Simulation summary

formula  symmetry  system  functional  remark  result
Ru  P63/mmc  solute Co on the (0001) surface, unreconstructed, with the A step (close-packed, with a square microfacet), on the vicinal (01-19) surface with terraces 10.5 Å wide on average, between A and B steps in turn, one Co per 8.1 Å of step  LDA on rescaled PBEsol geometries  the same calculation in r2SCAN+rVV10 missed its lab check  energy gain on moving from the preferred terrace site to the preferred step site (positive if more stable at the step) 0.26 eV; change in step energy per unit length on moving Co from the terrace to the step -33 meV/Å; log10 enrichment factor of the preferred step site over the preferred terrace site from dilute-limit Boltzmann statistics at 25 °C 4.5; log10 enrichment factor of the preferred step site over the preferred terrace site from dilute-limit Boltzmann statistics at 200 °C 2.8; log10 enrichment factor of the preferred step site over the preferred terrace site from dilute-limit Boltzmann statistics at 400 °C 2.0
tungsten (W)  Im-3m  Si solute atom at the (110) surface, unreconstructed, with the step along [1-11], on the vicinal (5 4 -1) surface with terraces 11.6 Å wide, one Si per 8.2 Å of step  RPBE on rescaled PBEsol geometries  the same calculation in r2SCAN+rVV10 missed its lab check  energy gain on moving from the preferred terrace site to the preferred step site (positive if more stable at the step) 0.39 eV; change in step energy per unit length on moving Si from the terrace to the step -48 meV/Å; log10 enrichment factor of the preferred step site over the preferred terrace site from dilute-limit Boltzmann statistics at 25 °C 6.7; log10 enrichment factor of the preferred step site over the preferred terrace site from dilute-limit Boltzmann statistics at 200 °C 4.2; log10 enrichment factor of the preferred step site over the preferred terrace site from dilute-limit Boltzmann statistics at 400 °C 3.0